Calculated properties

1. orthorhombic CaBr<sub>2</sub>: r2SCAN+rVV10 formation energy per atom -2.29 eV per atom [lab value: formation enthalpy -161.3 kcal/mol]
2. Ba3YRu2O9 in P63/mmc: r2SCAN net magnetic moment μ 0.00 μB/atom
3. ZrTi<sub>2</sub>TaB<sub>6</sub> in Amm2: r2SCAN mass per unit volume 7.18 g/cm^3, energy above the lowest-energy combination of other phases 30 meV/atom, cohesive energy (E<sub>coh</sub>) 7.00 eV per atom, DOS at E<sub>F</sub> 0.19 per eV per atom
4. Ag<sub>3</sub>Tl<sub>3</sub>P<sub>2</sub> in R-3m: r2SCAN+rVV10 net magnetic moment μ 0.00 μB/atom